Simulation summary

Formula & Case & Functional & Remark & Result \\
\hline
amorphous Si$_3$N$_4$ film surface with NH$_2$ and NH site densities of 4.3 and 4.3 nm⁻², respectively & reaction [C2H3O2]* + Ru(acac)3 → acac* + [C2H3O2]Ru(acac)2 (Ru(acac)3 = tris(acetylacetonato)ruthenium) at a full inhibitor layer of acetic acid (bound by AcOH + NH2* → C2H3O2* + NH3; 4.3 per nm²), less one molecule per cell,, at a gas pressure of 10 Pa, in a 1.16 nm² simulation cell & transition-state theory on rev-vdW-DF2//r²SCAN+rVV10 & not checked against measurements; its edge-sharing tetrahedra may be unusually reactive; one patch of a glass that a learned potential made; the slab has a lower form; with estimated vibrations & log10 k$_{fwd}$ (k$_{fwd}$ in s⁻¹, adsorbed reactant) at 250 °C -22.6 \\
reaction ZrCl2* + H* → ZrCl* + HCl* on Si-terminated ZrSi2(021) (axes c < a < b) & - & harmonic transition-state theory on r²SCAN+rVV10//rev-vdW-DF2 & the same calculation in rev-vdW-DF2 missed its lab check on barriers & log10 of the forward rate constant in s⁻¹ at 200 °C, per site at unit coverages -9.9; log10 of the forward rate constant in s⁻¹ at 300 °C, per site at unit coverages -5.7; log10 of the forward rate constant in s⁻¹ at 400 °C, per site at unit coverages -2.8; log10 of the reverse reaction rate per site in s⁻¹ at unit coverages and 300 °C 12.8 \\
amorphous SiO$_2$ with 4.1 OH/nm² & reaction O-H* + Hf(NMe2)4 → O-Hf(NMe2)3* + HNMe2 (Hf(NMe2)4 = tetrakis(dimethylamido)hafnium) at a full inhibitor layer of trimethoxy(phenyl)silane (bound by SiPh(OMe)3 + H* → SiC8H11O2* + CH4O; 2.1 per nm²), at a gas pressure of 10 Pa, in a 1.45 nm² simulation cell & transition-state theory on optB88-vdW//r²SCAN+rVV10 & not checked against measurements; one patch of a glass that a learned potential made; the slab has a lower form; the top may be a constrained point on the way into the layer; with estimated vibrations & Arrhenius parameter E$_a$ for the rate constant from the adsorbed state at 250 °C 0.68 eV; log10 k$_{fwd}$ (k$_{fwd}$ in s⁻¹, adsorbed reactant) at 250 °C 1.8; log10 of the reverse rate constant in s⁻¹ at 250 °C 3.1; base-10 logarithm of the reactive sticking coefficient, 250 °C -7.4 \\
(0001)-oriented α-Al$_2$O$_3$ with a hydroxylated surface (15.3 bridging OH sites/nm²) & band of the bend of OH bonded to two Al (the 2nd highest in wavenumber of 3 such; 2 modes per cell) at the reacting site before the step O-H* + HfI4 → O-HfI3* + HI, 1.4 nm² surface cell & PBEsol & not checked against measurements; less sure, as it couples to atoms that were held; rough, from few k-points & IR intensity per cell summed over both in-plane directions 320 km/mol \\